Computed values

Crystal; Space group; System; Method; Remark; Result
VFe2Ni; R-3m; on the lattice of MnFe2Ni; GGA-PBEsol; without LO-TO splitting; highest-frequency Γ mode without LO–TO splitting 371 1/cm
TiSnTaSe₆; P3m1; -; BEEF-vdW; -; ΔHf -0.68 eV/atom
ordered TiPtGe₀.₇₅Si₀.₂₅; Amm2; -; r²SCAN; -; average volume per atom 17.4 Å^3/atom
antiperovskite Sr3PbO; Pm-3m; +1% biaxial strain in the (110) plane; AM05; -; "strain energy 1.752 meV/atom; average in-plane stress (tensile positive) 1.039 GPa"